B2GP-PLYP-D3(BJ)//ωB97X-D3(BJ) gives the gas-phase dissociation As(NHMe)3 → As(NHMe)2 + NHMe (remark: not checked against measurements) a bond cleavage energy at 0 K of 2.74 eV.

r2SCAN meta-GGA predicts that a Si–vacancy defect pair (Si_As–V_As) in GaAs (overall spin moment 1 μB when the defect charge is +1, 0 μB when it is 0) (remark: one charge is never the lowest (negative U); one vibration describes it poorly; one charge would lose its carrier to a band; such values missed their lab check) has an effective vibrational energy ħΩ of the charge +1 state along the +1/0 configuration coordinate of 9 meV, a Huang–Rhys factor for lattice relaxation after the charge-state change +1 → 0, evaluated in charge state 0 of 53, an effective vibrational energy ħΩ of the charge 0 state along the +1/0 configuration coordinate of 11 meV and an emission bandwidth at 0 K for electron capture by a center of charge +1 of 0.13 eV.

optB88-vdW//rev-vdW-DF2 predicts that the reaction Ni(tmeda)Cl2* → Ni(CH3N(CH2)CH2CH2N(CH3)CH3)Cl2* + H* on Ni/Si-terminated NiSi(111) precovered with 5.2 Cl per nm² (1.54 nm² cell, tmeda: tetramethylethylenediamine) (remark: the same calculation in rev-vdW-DF2 missed its lab check on clean surfaces' barriers; the layer rearranges into a higher form than its reference, and a lower one may exist; the search may have missed a lower arrangement of the layer) has an activation barrier relative to the adsorbed reactant of 2.02 eV and a transition-state energy relative to the gas-phase reactant of 0.62 eV.

r2SCAN ΔSCF on r2SCAN+rVV10 geometries predicts that an O atom (bonded to C; one of 3 alike) of intact adsorbed tricarbonyl(1,3-cyclohexadiene)ruthenium on bare Cu(111) surface (adsorption density 1.14 nm⁻²) (remark: not checked against measurements; partly dissociated, with a bond stretched by over 18%; at best metastable, as a reacted form is lower) has a core-level O 1s binding-energy shift (relative to O bonded to C in gaseous Ru(chd)(CO)3, after adding the adsorbate-free surface's work function) of -2.40 eV, an initial-state part of the O 1s shift (relative to O bonded to C in gaseous Ru(chd)(CO)3, after adding the adsorbate-free surface's work function) of 0.23 eV and a final-state (screening) part of the O 1s shift (relative to O bonded to C in gaseous Ru(chd)(CO)3, after adding the adsorbate-free surface's work function) of -2.63 eV.

r2SCAN+rVV10 gives the etch step *SbH2 + *SbH → *Sb + SbH3(g) (SbH3 forming from SbH2 and a neighbouring SbH; once the site has reacted with 3 HCl) on bare (110) surface of GaSb (A_cell = 1.58 nm²) (remark: the path doesn't form the gaseous product) a Δμ_⊥ per cell (initial surface → TS, outward positive) of -0.08 e Å.

r2SCAN+rVV10 predicts that the reaction 1/2 F2(g) → F(surface) on initially unpassivated iridium (100) surface with fluorine adsorbed to an areal density of 6.8 atoms/nm² (1.18 nm² slab cell) (remark: this method missed its lab check) has a ΔE_r averaged over coverage from 0 to this value of -2.99 eV and a mean reaction energy between 3.4 nm⁻² and this coverage of -2.91 eV.

HSE06 on r2SCAN geometries predicts that an O atom (bonded to 1 In and 2 Ga; 3.43 Å from the defect) at interstitial H (charge -1; as H on metal; nearest metals Ga at 1.7 Å, Ga at 1.8 Å, Ga at 2.7 Å, Ga at 3.2 Å and Ga at 3.2 Å) in amorphous In-Ga mixed oxide with a molar In-to-Ga ratio of 1:5 (remark: such values missed their lab check; a learned potential made the glass; usually not the lowest form at this charge) has a C_Q (e²qQ/h) of ¹⁷O of 5.31 MHz.

r2SCAN+rVV10 predicts that the reaction Si-Si + CH3OH → Si-OCH3 + H-Si of one molecule with one Si-Si bond in amorphous Si:H at 10 at.% H concentration (cell composition H₁₂Si₁₀₈) (at one 2.29 Å bond picked as typical, with the attacked Si bonded to 2 H and 2 Si, and the leaving Si to 4 Si at angles of 101°, 103° and 132° to the bond, at the transition state) (remark: a learned potential made the glass; other bonds change too; the highest of 2 saddles; the attacked bond doesn't fully break; a higher saddle may lie on the way) has a Bader atomic charge Q of the attacked silicon centre of 1.45 e, a q_Bader(leaving Si) of 0.02 e, a Bader charge of the molecule-derived O of -1.30 e and a net Bader charge on the transferring H of -0.42 e.

harmonic transition-state theory on rev-vdW-DF2 gives CH₃CH(CH₂)CH₃ ligand loss, Al(CH₃CH(CH₂)CH₃)2(C5H4Et)(ads) → Al(CH₃CH(CH₂)CH₃)(C5H4Et)(ads) + CH₃CH(CH₂)CH₃(ads), on the Al-terminated NiAl(100) surface (remark: this method missed its lab check on barriers; an adsorbate's ring lies on the surface, and has nearly left its metal; no saddle was found on the path) a 300 °C reverse rate constant per site at unit coverages, log10(k/s⁻¹) of 6.7.

r2SCAN with half a core hole predicts that an O atom (neighbours Ga at 2.03 Å (which has 5 O), Zn at 2.03 Å (4 O), Zn at 2.07 Å (4 O), Zn at 2.12 Å (4 O)) in amorphous Ga-Zn oxide (Ga:Zn = 1:5) (defect-free, quenched sample 6, 1 eV broadening, energy scale calibrated to ZnO's measured peak) (remark: such values missed their lab check; a learned potential made the glass) has an O K-edge absorption onset at a cross section of 0.25 Mb of 531.90 eV, an O K-edge absorption centroid position in the 528–548 eV window of 538.44 eV, a photon energy of the 1st of 2 absorption maxima at the oxygen K edge of 534.9 eV and an E_peak (O K-edge XAS, 2nd of 2 peaks) of 540.3 eV.

binary-encounter-Bethe (BEB) theory on G0W0 levels//ωB97X-D3(BJ) gives gaseous CaF (name: calcium monofluoride) (remark: not checked against measurements) a total EI cross section (50 eV) of 5.48 Å², a total EI cross section (70 eV) of 5.32 Å², a total EI cross section (100 eV) of 4.91 Å², a total EI cross section (200 eV) of 3.76 Å², a total EI cross section (500 eV) of 2.20 Å² and a total EI cross section (1000 eV) of 1.34 Å².

optB86b-vdW on r2SCAN geometries predicts that Ti migration by the vacancy mechanism in IrSi (Pnma) (on Ir's site, paired with a vacancy of Ir, axes b < a < c) (remark: not checked against measurements) has a vacancy–solute binding energy, positive for attraction of 0.23 eV.

r2SCAN+rVV10 gives tetragonal ZrO₂:Al,Ta (P42/nmc, 6.25% Al and 6.25% Ta relative to all cations) (film constrained in plane to the (001) net of the polar phase, biaxially strained by +2%, own lowest-energy orientation, alloy modeled by one Zr₂₈Al₂Ta₂O₆₄ SQS) (remark: this method missed its lab check; the tetragonal cell is distorted, and is tetragonal only on average) an energy relative to the monoclinic film of 54.7 meV per formula unit.

PBEsol ΔSCF on HSE06 geometries gives an O atom (bonded to 3 Al at 1.77 to 1.88 Å; 2.3 Å from the defect's centre; 3.7 Å into the amorphous Al2O3 from the interface) at interstitial H (charge -1; 2.2 Å into the amorphous Al2O3 from the interface) in a stack of a-Al₂O₃-coated a-SiO₂ (remark: atoms' shifts narrowly missed their lab check; one small model of the interface; includes a wider rearrangement of the stack) an E_B − ⟨E_B⟩ for O 1s (average taken inside the amorphous Al₂O₃ without the defect) of -0.27 eV and a ΔBE(O 1s), final-state component, w.r.t. avg. BE inside defect-free a-Al₂O₃ of -0.03 eV.

G0W0@ωB97X-D3(BJ)//ωB97X-D3(BJ) predicts that gaseous ZnEt(OSiH3) (name: ethyl(siloxo)zinc) has a binding energy of occupied level 1 counted down from the HOMO, degenerate levels counted once of 10.4 eV.

ωB97M-V/SMD//B3LYP-D4 gives the aqueous cleavage of the Si-Si bond of SiF-Si at a corner of a ten-atom cage cut from silicon and capped with H, as on a (111) face (a cluster model of silicon) by water (helped by H3PO4) (microsolvated by 3 extra waters, 1 mol/L etchant, associative route) (remark: this method missed its lab check) a complexation free energy at 25 °C (reactant complex minus separated reactants) of 26.8 kJ mol⁻¹, a G_rel of the 1st TS (forming Si–O bond, 25 °C, zero at separated reactants) of 91.5 kJ mol⁻¹, a Gibbs energy of the addition intermediate at 25 °C measured from the isolated reactants of 75.9 kJ mol⁻¹, a Gibbs free energy change from the separate reactants to transition state 2 (Si–Si bond rupture with 2 H transfers) at 25 °C of 107.0 kJ mol⁻¹ and a product-complex free energy at 25 °C, referenced to the free reactants of -54.5 kJ mol⁻¹.

HSE06 hybrid DFT predicts that Bi substituting for Al in corundum (aluminum(III) oxide) (charge +1, spin 1/2, about C3 symmetry, nucleus: Al with 6 O at 1.84 to 2.01 Å, 2.93 Å from the atom with the most spin) (remark: the isotropic part lacks core polarization) has a smallest-magnitude principal component of A(²⁷Al) of -2.66 MHz, an intermediate-magnitude principal component of A(²⁷Al) of -3.58 MHz and an aluminum-27 A-tensor principal value with the largest magnitude of -3.58 MHz.

r2SCAN+rVV10 predicts that a free-standing Hf₀.₅Zr₀.₅O₂ slab (parent phase: tetragonal P42/nmc, orientation: (101), cation layers: 6) (indexed on a 3.6 × 3.6 × 5.2 Å cell, Hf and Zr in alternate planes, with 2 H2O taken up on each face, doped with 2 Y for Hf and 1 O vacancy per 45 Å² cell, dopants in the outermost cation layer at the face with the higher vacuum level before doping) (remark: not checked against measurements; sensitive to the arrangement of H) has a vacuum-level shift on doping at the face where the level was initially higher minus that at the face where it was initially lower of -1.63 eV.

r2SCAN ΔSCF on r2SCAN+rVV10 geometries predicts that a surface Hf atom (bonded to 5 O and H, and to C of the adsorbate; 0.8 Å below the adsorbate-free surface's top heavy atom) beside intact adsorbed ZnEt2 on bare monoclinic HfO2(001) (coverage 0.95 per nm²) (remark: its lab check passed, but had no case like this; the surface is metastable, as it has a lower form; less sure for a transition metal in a compound) has a Hf 4f7/2 binding energy shift relative to the substrate peak of 0.24 eV, an initial-state Hf 4f7/2 chemical shift referenced to the substrate signal of 0.19 eV and a final-state contribution to the Hf 4f7/2 core-level shift relative to the substrate peak of 0.05 eV.

DFT (PBEsol) predicts that a W–vacancy defect pair (W_Ni–V_Ni) in Ni (at the lowest point of the migration energy curve) (remark: the same calculation in RPBE missed its lab check) has a relaxation volume ΔV_rel of 1.0 Å³.

G0W0@ωB97X-D3(BJ)//ωB97X-D3(BJ) predicts that gaseous ZnFI (name: fluoroiodozinc) (remark: not checked against measurements) has a binding energy of occupied level 2 counted down from the HOMO, degenerate levels counted once of 12.2 eV, a binding energy of occupied level 3 counted down from the HOMO, degenerate levels counted once of 13.8 eV, a binding energy of occupied level 4 counted down from the HOMO, degenerate levels counted once of 14.5 eV, a binding energy of occupied level 5 counted down from the HOMO, degenerate levels counted once of 18.7 eV, a binding energy of occupied level 6 counted down from the HOMO, degenerate levels counted once of 18.9 eV and a binding energy of occupied level 7 counted down from the HOMO, degenerate levels counted once of 21.6 eV.

TASK on r2SCAN geometries gives V-substituted ZnO (P63mc, Zn-site dopant fraction 1.39%, dopant density 5.9×10²⁰ cm⁻³) (periodically doped with neutral impurities, r2SCAN cell parameters from before doping, excluding SOC) (remark: not checked against measurements) a shift of the valence band maximum on doping, referenced to the host atomic cores of -0.025 eV, an unfolded spectral weight of the valence band maximum of 95 %, a vanadium character of the valence band edge of 0.1 %, a minority-minus-majority spin splitting of the valence band maximum (VBM) of 0.002 eV, a change in CBM energy due to doping, with the host atom cores as reference of -0.014 eV and a CBM spectral weight of 100 %.

optB88-vdW//rev-vdW-DF2 predicts that AlClI3 adsorbed on Al-terminated Ni2Al3(10-11) (remark: the same calculation in rev-vdW-DF2 missed its lab check; an adsorbate has partly split; some starts fell apart, so it may be short-lived) has a formation energy w.r.t. Al(s) + HCl(g) + HI(g) + H₂(g) of -7.57 eV.

HSE06-D3(BJ)//r2SCAN+rVV10 predicts that the reaction HfCl4 → HfCl3* + Cl* (dissociative adsorption) on bare β-Si3N4(0001) (1.50 nm² cell) (remark: r2SCAN+rVV10 missed its lab check on barriers; a higher saddle may lie on the way; other bonds change too; the saddle covers only a later part of the step; the saddle covers only part of the step) has a reverse barrier of 2.21 eV.

HSE06 ΔSCF on r2SCAN+rVV10 geometries predicts that a C atom (in C11H20O2; bonded to 3 H and C; one of 6 alike) of reacted 2,2,6,6-tetramethyl-3,5-heptanedione (enol) (turned into C12H23O2 (with CH3 from the slab, on Si)) on a-SiO₂ with 2.1 OSiMe3/nm² and 2.1 OH/nm² (adsorption density 0.69 nm⁻²) (remark: not checked against measurements; one small patch, and a learned potential made the glass; the surface is metastable, as it has a lower form; other products may be lower) has a core-level C 1s binding-energy shift (relative to C bonded to 3 H and C in gaseous Hthd, a mean over 6 such atoms) of -0.99 eV.

HSE06 hybrid DFT predicts that an Ir atom occupying a Zr lattice site (Ir_Zr) in monoclinic ZrO₂ (charge 0, spin 1/2, about C1 symmetry, nucleus: O with 3 Zr at 2.08 to 2.15 Å, 2.77 Å from the atom with the most spin) has a ¹⁷O isotropic hyperfine coupling constant of -16.5 MHz, a ¹⁷O dipolar hyperfine coupling T (A∥ = a_iso + 2T) of -6.23 MHz, an oxygen-17 quadrupole coupling constant (QCC) of 1.45 MHz, an electric field gradient asymmetry parameter of 0.43, a spin-up minus spin-down electron count in the atom's Voronoi cell of 0.040 electrons and an atomic s spin population ρ_s (PAW sphere) of 0.002 electrons.

HSE06 hybrid DFT predicts that a Sn–O defect pair (Sn_In–Oᵢ) in bixbyite In₂O₃ (Ia-3) (lowest formation energy configuration for each q) (remark: the pair may not be bound; the supercell may bias an open shell's anisotropy; not checked against measurements) has a minimum dE_f/dε over defect orientations for biaxial tensile strain in the (001) plane, q = +2, E_F at the VBM of -132 meV/%, a maximum dE_f/dε over defect orientations for biaxial tensile strain in the (001) plane, q = +2, E_F at the VBM of -67 meV/%, a minimum ∂E_form/∂ε over orientations, uniaxial tension along [110] with lateral relaxation, charge state +2, Fermi level at E_v of -102 meV/% and a maximum strain derivative of the defect formation energy over orientations, uniaxial tension along [110], charge state +2, Fermi level at the VBM of 13 meV/%.

HSE06 hybrid DFT gives an O vacancy near the interface of SiO2 on the polar faces of Al0.25Ga0.75N (1.4 Å into the amorphous SiO2 from interface 1, the metal face, (0001), of Al0.25Ga0.75N against SiO2, at a site bonded to 1 Ga + 2 Si) (remark: one site in one model; a metastable level; includes a wider rearrangement of the stack; the carrier is trapped on other atoms nearby; not converged with the cell's size; this method missed its lab check; includes rebonding) a defect transition level above the valence band of Al₀.₂₅Ga₀.₇₅N for charge 0 → +1, without lattice relaxation after the transition of 0.69 eV, a relaxation energy after the vertical transition from charge 0 to +1 of 2.12 eV and a mass-weighted displacement ΔQ between charge states +1 and 0 of 15.4 amu^½ Å.

HISS predicts that Ga on Zn's site next to W on In's site in InGaZnO4 (P2/m) (with its cations ordered, on the In site with 6 O neighbours at a mean 2.19 Å, net spin 1 μB at charge +3 and 2 μB at charge +2) (remark: the pair isn't bound at some charges; such values missed their lab check) has a vertical emission energy for radiative capture of an electron by the defect in charge state +3 of 0.16 eV, a vertical optical ionization energy, electron to the conduction band, initial charge state +2 of 2.38 eV, a vertical photoluminescence energy for hole capture at charge +2 of 1.67 eV and an optical ionization energy (vertical) for hole detrapping from charge +3 of 3.88 eV.

r2SCAN+rVV10 predicts that a free-standing (110) film of 6 cation layers cut from tetragonal (P42/nmc) Hf0.5Zr0.5O2 (indexed on a 3.6 × 3.6 × 5.2 Å cell, Hf and Zr in alternate planes, with 2 NH3 taken up on each face per 26 Å² cell) (remark: not checked against measurements; the bare film is only metastable; it may have no barrier to the lower form; only metastable) has an adsorption energy per NH₃ relative to the bare film (negative if favorable) of -1.015 eV.

ωB97X-D3(BJ) predicts that the encounter complex in the gas-phase protolytic reaction of PtCl₂(CO)₂ with CH₃CH₂OH yielding Pt(CH₃CH₂O)Cl(CO)₂ and HCl (spin singlet) has a H-Cl internuclear distance for the bond formed in going from reactants to products of 2.58 Å and a Mayer bond order of the new H–Cl bond made by the reaction of 0.04.

r2SCAN meta-GGA gives Al on Zn's site next to Na on Zn's site in wurtzite ZnO (P63mc) (charge 0, C1 symmetry, local vibrational mode: the highest of 7, mainly a stretch of O-Al) a fraction of the mode's kinetic energy on one O atom 1.75 Å from the defect Al atom of 0.60, a kinetic energy distribution (KED) fraction for the Al atom in the defect of 0.36 and an angle of the mode eigenvector to the crystallographic c axis at the defect's aluminum atom of 69 degrees.